Calculated properties

Q: What does rev-vdW-DF2 give for Nb2PtSe8Sn [#156] (lattice parameters set to PtSnV2Se8 values)?
A: The average nearest-neighbor distance ⟨d_NN⟩ is 2.616 angstrom and the mean distance d_avg of the 6 nearest atoms from the Nb site is 2.637 angstrom.

Task: estimate the rev-vdW-DF2 result for HPbSbSn [#38] (lattice parameters set to PbSnSbF values).
Answer: average nearest-neighbor distance ⟨d_NN⟩ 2.866 angstrom and mean distance d_avg of the 4 nearest atoms from the H site 2.650 angstrom

Q: What does PBEsol give for Au3Cu5Sn8 [#6] (ε = +3% along [001], all other strain components zero)?
A: The average nearest-neighbor distance ⟨d_NN⟩ is 2.655 angstrom, the shortest Au–neighbor distance in the first coordination shell is 2.643 angstrom and the longest Au–neighbour distance in the first coordination sphere is 2.919 angstrom.

Task: estimate the PBEsol result for Nb2O8Pb3 [#5] (lattice parameters set to Pb3V2O8 values).
Answer: average nearest-neighbor distance ⟨d_NN⟩ 1.982 angstrom and mean distance d_avg of the 4 nearest atoms from the Nb site 1.860 angstrom

Q: What does PBE give for Si2TaZr [#166] (lattice parameters set to TiTaSi2 values)?
A: The average nearest-neighbor distance ⟨d_NN⟩ is 2.540 angstrom and the mean distance d_avg of the 6 nearest atoms from the Zr site is 2.599 angstrom.

Task: estimate the PBE result for PbGeNAs [P3m1] (on the lattice of PbTiNAs).
Answer: average nearest-neighbor distance ⟨d_NN⟩ 2.269 angstrom and mean distance d_avg of the 3 nearest atoms from the Ge site 2.020 angstrom

Task: estimate the PBE result for CoIrRu2 [#156] ((0001) in-plane biaxial strain of +2%, no out-of-plane cell relaxation).
Answer: average nearest-neighbor distance ⟨d_NN⟩ 2.621 angstrom, shortest Ru–neighbor distance in the first coordination shell 2.590 angstrom and longest Ru–neighbour distance in the first coordination sphere 2.759 angstrom

Task: estimate the PBEsol result for O6Pd3Te [#146] (lattice parameters set to Co3TeO6 values).
Answer: average nearest-neighbor distance ⟨d_NN⟩ 1.984 angstrom and mean distance d_avg of the 6 nearest atoms from the Pd site 2.041 angstrom

Task: estimate the PBE result for CoMnNi3Pd3 [#99] (ε = +2% along [001], all other strain components zero).
Answer: average nearest-neighbor distance ⟨d_NN⟩ 2.588 angstrom, shortest Ni–neighbor distance in the first coordination shell 2.553 angstrom and longest Ni–neighbour distance in the first coordination sphere 2.710 angstrom

Task: estimate the PBE result for La3TaO7 [Cmmm] (+1% biaxial strain in the (001) plane, other dimensions held).
Answer: average nearest-neighbor distance ⟨d_NN⟩ 2.186 angstrom, shortest Ta–neighbor distance in the first coordination shell 1.984 angstrom and longest Ta–neighbour distance in the first coordination sphere 2.032 angstrom

Task: estimate the LDA result for CdCs2O6Se2 [#166] ((10-10) in-plane biaxial strain of +1.5%, no out-of-plane cell relaxation).
Answer: average nearest-neighbor distance ⟨d_NN⟩ 2.024 angstrom, shortest Cd–neighbor distance in the first coordination shell 2.306 angstrom and longest Cd–neighbour distance in the first coordination sphere 2.328 angstrom

Q: What does PBE give for cadmium monosulfide [#186] (+1.2% [11-20]/[1-100] shear strain)?
A: The average nearest-neighbor distance ⟨d_NN⟩ is 2.567 angstrom, the shortest Cd–neighbor distance in the first coordination shell is 2.567 angstrom and the longest Cd–neighbour distance in the first coordination sphere is 2.571 angstrom.

Q: What does PBE give for CdZn2SSe2 [Cm] (+1% uniaxial strain along [100], other dimensions held)?
A: The average nearest-neighbor distance ⟨d_NN⟩ is 2.450 angstrom, the shortest Cd–neighbor distance in the first coordination shell is 2.574 angstrom and the longest Cd–neighbour distance in the first coordination sphere is 2.681 angstrom.

Q: What does r²SCAN give for Ba2HfO6Pb [#123] (ε = +2.4% along [001], all other strain components zero)?
A: The average nearest-neighbor distance ⟨d_NN⟩ is 2.285 angstrom, the shortest O–neighbor distance in the first coordination shell is 2.095 angstrom and the longest O–neighbour distance in the first coordination sphere is 2.228 angstrom.

Q: What does PBEsol give for Ni6Pd [#71] ((010) in-plane biaxial strain of +1.6%, no out-of-plane cell relaxation)?
A: The average nearest-neighbor distance ⟨d_NN⟩ is 2.466 angstrom, the shortest Ni–neighbor distance in the first coordination shell is 2.445 angstrom and the longest Ni–neighbour distance in the first coordination sphere is 2.862 angstrom.

Q: What does PBE give for Al2As3Ga [#119] ((001) in-plane biaxial strain of +2%, no out-of-plane cell relaxation)?
A: The average nearest-neighbor distance ⟨d_NN⟩ is 2.515 angstrom, the shortest Al–neighbor distance in the first coordination shell is 2.512 angstrom and the longest Al–neighbour distance in the first coordination sphere is 2.516 angstrom.

Q: What does PBE give for β-YPS [#12] (+1.12% [010]/[100] shear strain)?
A: The average nearest-neighbor distance ⟨d_NN⟩ is 1.761 angstrom, the shortest Y–neighbor distance in the first coordination shell is 2.245 angstrom and the longest Y–neighbour distance in the first coordination sphere is 2.334 angstrom.

Task: estimate the LDA result for AgAuHgSe4Si [#82].
Answer: average nearest-neighbor distance ⟨d_NN⟩ 2.412 angstrom, unit-cell edge length a 5.827 angstrom, unit cell dimension c 11.51 angstrom and mean distance d_avg of the 4 nearest atoms from the Se site 2.519 angstrom

Task: estimate the PBE+D3(BJ) result for MoS4Sn [#187] ((0001) in-plane biaxial strain of +1.5%, no out-of-plane cell relaxation).
Answer: average nearest-neighbor distance ⟨d_NN⟩ 2.516 angstrom, shortest Mo–neighbor distance in the first coordination shell 2.469 angstrom and longest Mo–neighbour distance in the first coordination sphere 2.469 angstrom

Q: What does r²SCAN give for N3TiW2 [#139] (lattice parameters set to ZrW2N3 values)?
A: The average nearest-neighbor distance ⟨d_NN⟩ is 2.127 angstrom and the mean distance d_avg of the 6 nearest atoms from the Ti site is 2.243 angstrom.

Q: What does r²SCAN+rVV10 give for AsBr2PbSc [#187] (lattice parameters set to ScPbPBr2 values)?
A: The average nearest-neighbor distance ⟨d_NN⟩ is 2.827 angstrom and the mean distance d_avg of the 3 nearest atoms from the As site is 2.457 angstrom.

Task: estimate the LDA result for Ba3Hf2O9Zr [#123] (ε = +3% along [001], all other strain components zero).
Answer: average nearest-neighbor distance ⟨d_NN⟩ 2.245 angstrom, shortest O–neighbor distance in the first coordination shell 2.064 angstrom and longest O–neighbour distance in the first coordination sphere 2.152 angstrom

Q: What does PBE give for BaCaO6Ru2 [#123] (lattice parameters set to BaCaZr2O6 values)?
A: The average nearest-neighbor distance ⟨d_NN⟩ is 2.240 angstrom and the mean distance d_avg of the 6 nearest atoms from the Ru site is 2.094 angstrom.

Q: What does PBEsol give for In2PBi [R3m] (-2.4% uniaxial strain along [11-20], other dimensions held)?
A: The average nearest-neighbor distance ⟨d_NN⟩ is 2.623 angstrom, the shortest Bi–neighbor distance in the first coordination shell is 2.811 angstrom and the longest Bi–neighbour distance in the first coordination sphere is 2.896 angstrom.

Task: estimate the PBEsol result for CsCNS [Pnma] (+1.2% shear strain between [010] and [001]).
Answer: average nearest-neighbor distance ⟨d_NN⟩ 1.785 angstrom, shortest C–neighbor distance in the first coordination shell 1.192 angstrom and longest C–neighbour distance in the first coordination sphere 1.192 angstrom

Task: estimate the PBE result for a sheet of ZnIn2S4 (+2.4% biaxial strain in its plane).
Answer: average nearest-neighbor distance ⟨d_NN⟩ 2.465 angstrom, z_max − z_min of the atomic positions 9.394 angstrom, shortest Zn–neighbor distance in the first coordination shell 2.327 angstrom and longest Zn–neighbour distance in the first coordination sphere 2.327 angstrom

Task: estimate the PBE+D3(BJ) result for indium(II) sulfide [#160] (lattice parameters set to InSe values).
Answer: average nearest-neighbor distance ⟨d_NN⟩ 2.575 angstrom and mean distance d_avg of the 3 nearest atoms from the S site 2.575 angstrom

Q: What does PBE give for Li3ZnSn [R3m] (+3.6% uniaxial strain along [0001], other dimensions held)?
A: The average nearest-neighbor distance ⟨d_NN⟩ is 2.776 angstrom, the shortest Zn–neighbor distance in the first coordination shell is 2.745 angstrom and the longest Zn–neighbour distance in the first coordination sphere is 3.336 angstrom.

Task: estimate the PBEsol result for CdCu2O4Sn [#12] ((100) in-plane biaxial strain of -3.6%, no out-of-plane cell relaxation).
Answer: average nearest-neighbor distance ⟨d_NN⟩ 1.885 angstrom, shortest Sn–neighbor distance in the first coordination shell 2.020 angstrom and longest Sn–neighbour distance in the first coordination sphere 2.088 angstrom

Q: What does PBEsol give for As4BGa3 [#160] (lattice parameters set to In3BAs4 values)?
A: The average nearest-neighbor distance ⟨d_NN⟩ is 2.431 angstrom and the mean distance d_avg of the 4 nearest atoms from the Ga site is 2.563 angstrom.

Task: estimate the PBEsol result for CoFe [#166] (lattice parameters set to IrCo values).
Answer: average nearest-neighbor distance ⟨d_NN⟩ 2.566 angstrom and mean distance d_avg of the 12 nearest atoms from the Fe site 2.599 angstrom

Q: What does r²SCAN give for 4H-Ag [P63/mmc] (+3% shear strain between [0001] and [11-20])?
A: The average nearest-neighbor distance ⟨d_NN⟩ is 2.871 angstrom, the shortest Ag–neighbor distance in the first coordination shell is 2.871 angstrom and the longest Ag–neighbour distance in the first coordination sphere is 2.942 angstrom.